Calculated properties

HSE06 gives Sc at the Zr position (Sc_Zr) in PbZrO3 (space group Imma, #74) (1 out of 6) a substitution energy of 2.59 eV.

MACE-MPA-0 (machine-learned potential) predicts that LaPd4Ga (space group Cmmm, #65) has an incompressibility of 114 GPa.